Computed values

We ran RPBE on rescaled rev-vdW-DF2 geometries on the Ir_Rh defect 4.3 Å below the Rh(111) surface (remark: the same calculation in rev-vdW-DF2 missed its lab check on pure metals) and found that its Ir-for-Rh substitution energy vs. solid iridium and rhodium is -0.07 eV.